Q: What does r²SCAN+U give for LiNi$_3$O$_4$ (I4/mmm)?
A: The mass per unit volume is 5.87 g/cm³, the formation energy with respect to competing phases is 39 meV per atom and the Fermi-level density of states is 0.19 per eV per atom.